- FrSc5S8 (space group C2/m): r2SCAN+SOC spin-orbit-induced spin splitting in the valence band 0.00 meV, coefficient α of the SOC-induced valence-band spin splitting 0.00 eV Å, spin splitting Δ_CB 0.00 meV, SOC-induced spin-splitting parameter α (conduction band) 0.00 eV Å
- Pd2GaAs (space group P21/c): r2SCAN ρλ along the worst axis 26.6 ×10⁻¹⁶ Ω m²
- SrNb(PO4)2 (space group C2/m): r2SCAN conduction-band density-of-states effective mass 4.7 m₀, N_C (300 K) 2.5e+20 cm⁻³, splitting between the lowest CB and the next like-spin CB 0.15 eV, m_h 17 m₀, hole density-of-states effective mass 16 m₀, N_v at 300 K 1.6e+21 cm⁻³
- Hg3SnS2F6 (space group P-3m1): r2SCAN ΔE_f -1.77 eV atom⁻¹
- La6AuSn2 (space group P-62m): r2SCAN average QTAIM atomic volume of La 29.1 Å³, average QTAIM atomic volume of Au 37.4 Å³, average QTAIM atomic volume of Sn 43.2 Å³
- Sc2ZrRh4Zn (space group R-3m): r2SCAN ħω_p 3.43 eV, Fermi velocity v_F (rms) 5.21 ×10⁵ m/s, ρ_0 × λ 23.9 ×10⁻¹⁶ Ω m², lowest free-carrier plasma energy 3.35 eV, maximum plasma frequency 3.46 eV, ρλ product along the best axis 23.3 ×10⁻¹⁶ Ω m²
- Th2N2Te (space group I4/mmm): r2SCAN+SOC spin-orbit-induced spin splitting in the valence band 0.00 meV, coefficient α of the SOC-induced valence-band spin splitting 0.00 eV Å, spin splitting Δ_CB 0.00 meV, SOC-induced spin-splitting parameter α (conduction band) 0.00 eV Å
- BaAuSn2As (space group Cmcm): r2SCAN+rVV10 ΔE_f -0.56 eV atom⁻¹